{"formula": "Mo(C6H6)2* → Mo(C6H6)* + C6H6* on tetragonal MoSi2(112) (Si-terminated) with 4.8 CH3/nm² preadsorbed", "case": "supercell area of 1.65 nm²", "xc": "RPBE//rev-vdW-DF2", "remark": "the barrier may be too high, as the path starts above the reactants' lowest state; the layer rearranges into a higher form than its reference, and a lower one may exist; the path may rise further; only an estimate, as no saddle converged", "saddle-point energy with respect to the gaseous reactant [eV]": 2.48}
{"formula": "reaction Co(acac)2* → Co(CH3C(O)CHC(CH2)O)(acac)* + H* on Si-terminated CoSi2(111) precovered with 2.7 acac per nm²", "case": "1.49 nm² cell, acac: acetylacetonate", "xc": "optB88-vdW//rev-vdW-DF2", "remark": "the same calculation in rev-vdW-DF2 missed its lab check on clean surfaces' barriers; the barrier may be far too high, as the path may not begin at the reactant's lowest pose; the surface itself rearranges; the layer rearranges into a higher form than its reference, and a lower one may exist; the search may have missed a lower arrangement of the layer", "saddle-point energy with respect to the gaseous reactant [eV]": 0.69}